DFT results

crystal  space group  theory  MgZn<sub>4</sub>O<sub>5</sub>–CdZn<sub>4</sub>O<sub>5</sub> mixing energy (I4/mmm endmembers as reference) [meV per atom]
MgCdZn<sub>8</sub>O<sub>10</sub>  #65  HSE06  10.70